DFT results

HSE06+D3(BJ) gives the W_Hf substitutional defect near the interface of amorphous HfO2 on 1L WS2 (at a depth of 2.8 Å in amorphous HfO2 from interface 1, 6-fold coordinated by O) (remark: one site in one model; one charge is only metastable; not converged with the cell's size; this method missed its lab check) a trap energy above the valence band of 1L WS2, +1/0 transition of 2.95 eV, a (+1/0) transition level below the conduction band minimum of monolayer WS2 of -0.89 eV, a Fermi level above the amorphous HfO2 VBM at which charge states +1 and 0 have equal formation energy of 4.23 eV and a CTL (+1/0) depth below the a-HfO2 CBM of 1.32 eV.